When GaB3N3P in P3m1 is calculated with r2SCAN+rVV10 (remark: doubtful), the CBM effective mass is 0.48 m₀.

When ordered Zr0.25Ti0.75SiO4 in C2 is calculated with LAK (remark: doubtful), the CBM effective mass is 5.32 m₀.

We ran DFT-PBEsol on ordered LaSe1.5S0.5 in Imm2 (remark: doubtful) and found that its CBM effective mass is 0.64 m₀.

We ran DFT (r2SCAN) on CsRb2I3Br6 in C2/m and found that its CBM effective mass is 0.91 m₀.

When a 2D sheet of 2H-WTe2 in P63/mmc (thickness 1 layer) is calculated with rev-vdW-DF2, the CBM effective mass is 0.32 m₀.

We ran DFT-PBEsol on BaSrSbCl in R3m (remark: doubtful) and found that its CBM effective mass is 0.40 m₀.

We ran TASK on Cs2KRbAs6 in Fmm2 and found that its CBM effective mass is 1.52 m₀.

We ran BLYP on Ca2Ag3AuGe2S8 in P2 and found that its CBM effective mass is 0.63 m₀.

When a 2D sheet of HfS2 in R-3m (3 layers thick) is calculated with r2SCAN+rVV10, the CBM effective mass is 0.44 m₀.

When a sheet of HfSSe in C2/m (2 layers) is calculated with mTASK, the CBM effective mass is 0.41 m₀.

We ran hybrid DFT (HSE06) on Rb2Na2Cu2SbP in Pm and found that its CBM effective mass is 0.27 m₀.

When CuAgAl2S3Te in P1 is calculated with DFT (r2SCAN), the CBM effective mass is 0.24 m₀.

We ran HSE06+D3(BJ) on Ga2TeSe4 in C2/m (remark: doubtful) and found that its CBM effective mass is 0.39 m₀.

When ordered Mg0.4Hg0.2Zn0.4Te in Imm2 is calculated with SOGGA, the CBM effective mass is 0.09 m₀.

We ran DFT (r2SCAN) on Zn2GeSi2O8 in C2/m and found that its CBM effective mass is 0.37 m₀.

When Mg2CdZn3S6 in P31m is calculated with DFT (LDA), the CBM effective mass is 0.18 m₀.

We ran SOGGA on ordered K2Na0.5Li0.5BP2 in Cm and found that its CBM effective mass is 0.88 m₀.

When Ag2SiAs2 in I-42d is calculated with DFT (r2SCAN), the CBM effective mass is 0.22 m₀.

When SrPtO3 in R-3 is calculated with r2SCAN+D3(BJ), the CBM effective mass is 3.47 m₀.

When ordered YTa0.5Nb0.5N2O in Pm is calculated with rMGGAC (remark: doubtful), the CBM effective mass is 1.17 m₀.

We ran HISS on CdInAsS in R3m and found that its CBM effective mass is 0.09 m₀.

We ran DFT-PBEsol on BeGeN2 in I-42d (remark: doubtful) and found that its CBM effective mass is 0.37 m₀.

When ordered GeSe0.5Te0.5 in P21/m is calculated with rev-vdW-DF2 (remark: doubtful: the gap is so narrow that the bands may be inverted), the CBM effective mass is 0.18 m₀.

When SrBeSbH in P3m1 is calculated with DFT-PBEsol, the CBM effective mass is 0.56 m₀.

When Na5LiO6 in R32 is calculated with OFR2, the CBM effective mass is 0.60 m₀.

When Cs6AgAuO2 in P-6m2 is calculated with HLE17, the CBM effective mass is 0.67 m₀.

We ran DFT-PBEsol on ordered Mg0.75Zn0.25Se0.75Te0.25 in Pmm2 and found that its CBM effective mass is 0.16 m₀.

We ran r2SCAN+D3(BJ) on Ge3As2P in C2/m (remark: doubtful) and found that its CBM effective mass is 0.41 m₀.

We ran MS-B86bl on Ti2PdS6 in P-1 and found that its CBM effective mass is 0.32 m₀.

When Zn3STeSe in Cc is calculated with AM05, the CBM effective mass is 0.11 m₀.

When Y2TaBiO8 in I-4m2 is calculated with DFT (r2SCAN), the CBM effective mass is 0.84 m₀.

When BaInGaO4 in Imma is calculated with DFT (r2SCAN), the CBM effective mass is 0.30 m₀.